Calculated properties

* magnesium metaborate [#15]: r2SCAN volume 7.8 Å^3/atom